orthorhombic Ta6WMo5N8 [Pmm2] / DFT (r2SCAN) / formation energy: -0.8 eV/atom
orthorhombic Ba2Ge2Te5 [Pna21] / r²SCAN+rVV10 / net magnetic moment μ: 0.0 Bohr magnetons per atom
tetragonal Mg4VO5 [I4/mmm] / r²SCAN+U / formation energy: -2.9 eV/atom
rhombohedral Tc7N [R-3] / anisotropic Eliashberg theory in PBEsol / anisotropic Eliashberg T_c: 11.4 K